Calculated properties

GGA-PBEsol run on MnPTe3, sheet finished: net magnetization = 0.84 μ_B/atom
DFT-LDA run on Ta2MnFe (P4/mmm) finished: net magnetization = 0.17 μ_B/atom